isolated neutral Ne–Sb diatomic system, lowest electronic state found, relative to the separated-atom limit
functional: scalar-relativistic PBE0
remark: not checked against measurements
interatomic potential energy U(r) at r = 0.2 Å: 9258.1 eV
interatomic potential energy U(r) at r = 0.25 Å: 5698.5 eV
interatomic potential energy U(r) at r = 0.3 Å: 3761.0 eV
interatomic potential energy U(r) at r = 0.35 Å: 2623.9 eV
interatomic potential energy U(r) at r = 0.4 Å: 1881.5 eV
interatomic potential energy U(r) at r = 0.45 Å: 1361.8 eV

isolated neutral V–Cd diatomic system, lowest electronic state found, relative to the separated-atom limit
functional: scalar-relativistic Hartree-Fock
remark: not checked against measurements
interatomic potential energy U(r) at r = 1.2 Å: 66.54 eV
interatomic potential energy U(r) at r = 1.3 Å: 45.93 eV
interatomic potential energy U(r) at r = 1.4 Å: 32.04 eV
interatomic potential energy U(r) at r = 1.5 Å: 22.35 eV
interatomic potential energy U(r) at r = 1.6 Å: 15.82 eV
interatomic potential energy U(r) at r = 1.8 Å: 8.291 eV

isolated neutral Br–Lu diatomic system, lowest electronic state found, relative to the separated-atom limit
functional: scalar-relativistic Hartree-Fock
remark: not checked against measurements
interatomic potential energy U(r) at r = 0.8 Å: 511.6 eV
interatomic potential energy U(r) at r = 0.9 Å: 319.0 eV
interatomic potential energy U(r) at r = 1 Å: 203.9 eV
interatomic potential energy U(r) at r = 1.1 Å: 132.7 eV
interatomic potential energy U(r) at r = 1.2 Å: 88.55 eV
interatomic potential energy U(r) at r = 1.3 Å: 60.30 eV

isolated neutral Sc–Zn diatomic system, lowest electronic state found, relative to the separated-atom limit
functional: scalar-relativistic Hartree-Fock
remark: not checked against measurements
interatomic potential energy U(r) at r = 1.1 Å: 60.42 eV
interatomic potential energy U(r) at r = 1.2 Å: 41.18 eV
interatomic potential energy U(r) at r = 1.3 Å: 28.71 eV
interatomic potential energy U(r) at r = 1.4 Å: 20.37 eV
interatomic potential energy U(r) at r = 1.5 Å: 14.70 eV
interatomic potential energy U(r) at r = 1.6 Å: 10.81 eV